Simulation summary

AM05 predicts that MoMnNi2 (I4/mmm) has a volume of 11.6 Å3/atom.